First-principles data

With PBE+D3(BJ), we obtain for rhombohedral AuClInN in R3m a formation energy of 0.3 eV/atom. Calculations on trigonal CHfNTa in P3m1 with DFT (PBEsol) yield a formation energy of -0.9 eV/atom.